Calculated properties

Task: estimate the r2SCAN result for an O atom (bonded to 1 In and 2 Ga; 2.57 Å from the defect) at an O vacancy holding one H (charge +1; as H on metal; the missing O was bonded to 2 In and 1 Ga; nearest metals Ga at 1.9 Å, In at 2.3 Å, In at 2.6 Å, Zn at 2.8 Å and In at 3.1 Å) in amorphous InGaZnO4 cooled from the melt at 270 K/ps (remark: such values missed their lab check; a learned potential made the glass).
Answer: quadrupole coupling C_Q of ¹⁷O 5.38 MHz and field-gradient asymmetry η 0.53